First-principles data

- pristine TiN(100) after an uptake of 8.4 Cl atoms nm⁻², recoil ejection of TiCl from the surface, single trajectory, recoil energy 10.87 eV, whole TiCl group kicked along the outward surface normal, 5 Ti–N bonds to the surface, group's Ti atom 2.21 Å below the topmost atom, 0.71 nm² cell, 0 K: r²SCAN molecular dynamics maximum retarding force on the recoiling TiCl fragment 3.26 eV/Å, vertical displacement of TiCl at maximum force 1.20 Å, TiCl desorption angle, measured from the normal as it comes clear 1 °, translational kinetic energy of TiCl parallel to the surface at the moment of escape 0.00 eV, internal (rotational + vibrational) kinetic energy of the ejected TiCl as it comes clear 0.01 eV, E_k(slab) when the TiCl gets clear of the surface 2.28 eV